Task: estimate the r2SCAN+rVV10 result for the band of the rock of CH3 bonded to Si (mixed with the wag of SiH2 bonded to C and Si; 2 modes per cell) at the reacting site after the step SiH3CH3(g) → SiH2CH3* + H* (at the two atoms of one dimer (bare Si and bare Si)) on bare Si(001) slab with the (2×1) reconstruction (2.4 nm² surface cell) (remark: the product may have lower forms).
Answer: harmonic wavenumber of the band's lowest mode 860 cm-1, harmonic wavenumber of the band's highest mode 880 cm-1, harmonic wavenumber (as seen by a field normal to the surface) 860 cm-1 and harmonic wavenumber (as seen by a field parallel to the surface) 865 cm-1

Task: estimate the r2SCAN+rVV10 result for the band of the C-H stretch of CH bonded to two C and Hf (5 modes per cell) at the reacting site after the step O-Hf(C5H5)(NMe2)2* → O-HfH(C5H5)(NMe2)* + MeN=CH2 (earlier: HfCp(NMe2)3 binds at O-H and loses NMe2 as HNMe2) on SiO₂(101) (α-cristobalite, 4.9 single silanols/nm²) (1.6 nm² surface cell) (remark: such values missed their lab check in r2SCAN+rVV10; the product may have lower forms).
Answer: harmonic wavenumber of the band's lowest mode 3205 cm-1 and harmonic wavenumber of the band's highest mode 3242 cm-1